Computed values

pyrochlore neodymium tin oxide was studied in r²SCANh (remark: 4f moments left out), where its magnetic moment equals 0.00 μB per atom.

Within r²SCAN+U, TlCuF6 [R-3, no. 148] is found to have a magnetic moment of 0.00 μB per atom.

Within r²SCAN+rVV10, ScMnSi [P-62m, no. 189] is found to have a magnetic moment of 0.00 μB per atom.

Within r²SCAN+rVV10, olivine-type Mg2SiS4 [Pnma, no. 62] is found to have a magnetic moment of 0.00 μB per atom.

Within PBEsol, CaCu2Si2 [I4/mmm] is found to have a magnetic moment of 0.00 μB per atom.

Within r²SCAN, Ti5Os [Cmmm, no. 65] is found to have a magnetic moment of 0.00 μB per atom.

Within r²SCAN, Ca3LaNi2 [C2/m] is found to have a magnetic moment of 0.00 μB per atom.

Within r²SCAN+rVV10, (H3O)2TiF6 [P4_12_12, no. 92] is found to have a magnetic moment of 0.00 μB per atom.